Computed values

PBEsol ΔSCF on r2SCAN+rVV10 geometries predicts that a surface Ta atom (bonded to 5 N, and to N of the adsorbate; 0.5 Å below the adsorbate-free surface's top heavy atom; one of 2 alike) beside intact adsorbed NH2 on clean (100) facet of the cubic polymorph of TaN (distorted structure) (adsorbed at an areal density of 0.65/nm²) (remark: its lab check passed, but had no case like this; the thin slab distorts; the surface is metastable, as it has a lower form; the slab is probably too thin, so it may be 0.4 eV off; its calibration, in a metal, may not carry over) has a Ta 4f7/2 core-level binding energy relative to E$_{F}$ (calibrated against one experimental peak) of 23.61 eV.

HSE06 ΔSCF on r2SCAN+rVV10 geometries gives a Ta atom (in C2H5Cl3Ta; bonded to C and 3 Cl, and to 2 O of the surface) of the adsorbed product of the step O-TaCl4* + BEt3 → O-TaEtCl3* + BEt2Cl (earlier: TaCl5 binds at O-H and loses Cl as HCl) on α-cristobalite SiO$_{2}$(101) surface with 4.9 single silanol groups per nm² (adsorbed at an areal density of 0.61/nm²) (remark: its lab check passed, but had no case like this; its calibration, in a metal, may not carry over; the product may have lower forms; less sure for a transition metal in a compound) a Ta 4f7/2 binding energy (referenced to the vacuum level of the adsorbate-free surface, calibrated to one measured line) of 32.71 eV.

PBEsol ΔSCF on r2SCAN+rVV10 geometries gives a Ta atom (in Cl3Ta; bonded to 3 Cl, and to 4 Si and 3 Co of the surface) of reacted TaCl5 (split into Cl3Ta (on Co and Si), Cl (on Si) and Cl (on Co and Si)) on bare CoSi2(111), ending in a Si-Co-Si trilayer (coverage 0.91 per nm²) (remark: its lab check passed, but had no case like this; its calibration, in a metal, may not carry over; other products may be lower; less sure for a transition metal in a compound) a Ta 4f7/2 core-level binding energy relative to E$_{F}$ (calibrated against one experimental peak) of 23.18 eV.

PBEsol ΔSCF on r2SCAN+rVV10 geometries predicts that a surface Ta atom (bonded to 10 Ta, and to Cl and Al of the adsorbate; 0.1 Å above the adsorbate-free surface's top heavy atom) beside reacted AlCl3 (split into Al (on Ta) and 3 × Cl (on Ta)) on bare Ta(110) (coverage 0.81 per nm²) (remark: its lab check passed, but had no case like this; other products may be lower) has a Ta 4f7/2 core-level binding energy relative to E$_{F}$ (calibrated against one experimental peak) of 22.10 eV and a ΔBE(Ta 4f7/2) vs. the substrate peak of 0.54 eV.

r2SCAN ΔSCF on r2SCAN+rVV10 geometries gives a Ta atom (in C10H30N5Ta; bonded to 5 N, and to O of the surface) of reacted Ta(NMe2)5 (split into C8H24N4Ta (on Ga and O) and C2H6N (on Ga)) on clean surface of InGaZnO$_{4}$ in the amorphous phase (adsorbed at an areal density of 0.86/nm²) (remark: its lab check passed, but had no case like this; one small patch, and a learned potential made the glass; its calibration, in a metal, may not carry over; other products may be lower; less sure for a transition metal in a compound) a Ta 4f7/2 binding energy (referenced to the vacuum level of the adsorbate-free surface, calibrated to one measured line) of 30.86 eV.

HSE06 ΔSCF on r2SCAN+rVV10 geometries predicts that a Ta atom (bonded to 4 N) of gaseous (tert-butylimido)tris(diethylamido)tantalum (Ta(NtBu)(NEt2)3) (molecule in vacuo) (remark: its lab check passed, but lacked some of these elements; its calibration, in a metal, may not carry over; less sure for a transition metal in a compound) has a Ta 4f7/2 binding energy (referenced to the vacuum level, calibrated to one measured line) of 28.72 eV.